CuMn₃O₄ [Fmmm] / HSE06 hybrid DFT (remark: doubtful: the cell and its end members may not have kept one structure) / energy of mixing from CuO and MnO in the P42/mmc structure: -74.08 meV/atom
Cu₃MnO₄ [Fmmm] / DFT (PBEsol) (remark: doubtful) / energy of mixing from CuO and MnO in the P42/mmc structure: -50.90 meV/atom